DFT results

Zn2Si [Fm-3m], -2% biaxial strain in the (001) plane by LDA → calculated bandgap energy 0.00 eV
BaSrAsI [R3m], on the lattice of BaSrSbI by r2SCAN → calculated bandgap energy 1.88 eV
RuGa2 [Fddd], +2.25% biaxial strain in the (001) plane, other dimensions held by HSE06 → calculated bandgap energy 0.62 eV; vs lab value: unstrained RuGa2 (Fddd): band gap = 0.42 eV
Y<sub>2</sub>PTe [C2/m] by HSE06 → calculated bandgap energy 0.00 eV
Nb4Mo3Pt [Pmmm], +1.5% biaxial strain in the (001) plane by GAM → calculated bandgap energy 0.00 eV
Rb2YScSe4 [P2/m], +2.4% uniaxial strain along [001] by HSE06 → calculated bandgap energy 2.49 eV
rock-salt SrSe [Fm-3m], -1.2% biaxial strain in the (001) plane by HSE06 → calculated bandgap energy 3.05 eV; vs lab value: unstrained SrSe (NaCl structure, Fm-3m): band gap = 3.81 eV (2 K, indirect, X-Gamma)
2H-SiC, -1.6% uniaxial strain along [1-100] by rMGGAC → calculated bandgap energy 2.78 eV; vs lab value: unstrained SiC (2H, P63mc): band gap = 3.3 eV (indirect)
SnGe<sub>3</sub>Si<sub>6</sub> [R3m] by r²SCAN0 → calculated bandgap energy 1.37 eV
Ca4Au4Sb3As [Imm2] by HSE06 → calculated bandgap energy 0.00 eV
Sn<sub>4</sub>GeSi<sub>3</sub> [Pmm2] by LDA → calculated bandgap energy 0.00 eV
KScPo<sub>2</sub> [P6<sub>3</sub>/mmc] by r2SCAN → calculated bandgap energy 0.96 eV
Li2LuO6Br [R-3], at 8 GPa by PBEsol → calculated bandgap energy 1.60 eV
NbW<sub>2</sub>Mo<sub>3</sub> [Amm2] by HISS → calculated bandgap energy 0.00 eV
In<sub>3</sub>GaSe<sub>3</sub>S [Cm], at 2 GPa by HSE06+D3(BJ) → calculated bandgap energy 1.40 eV
Au2AgAl [R-3m] by LDA → calculated bandgap energy 0.00 eV